{"compound": "La2PdIn2", "space_group": "C2/m", "system": "(010) face, 6.0 Å thick", "method": "rev-vdW-DF2", "electron work function [eV]": 3.54}